Calculated properties

crystal & case & method & remark & transition level above valence band of amorphous Hf0.5Zr0.5O2 (-1/-2) [eV] & transition level below conduction band of amorphous Hf0.5Zr0.5O2 (-1/-2) [eV] & transition level above valence band of amorphous SiO2 (-1/-2) [eV] & transition level below conduction band of amorphous SiO2 (-1/-2) [eV] \\
\hline
oxygen interstitial close to the amorphous Hf$_{0.5}$Zr$_{0.5}$O$_2$/amorphous SiO$_2$ interface & depth of 5.8 Å in amorphous Hf$_{0.5}$Zr$_{0.5}$O$_2$ from interface 2, 2 O neighbor(s) in charge state +2, 1 Hf and 2 Zr neighbor(s) in charge state -2 & HSE06 & one site in one model; a metastable level; the defect moves or rebonds away from this site; not converged with the cell's size; its depth differs with its charge; this method missed its lab check & 1.22 & 4.09 & 1.80 & 5.67 \\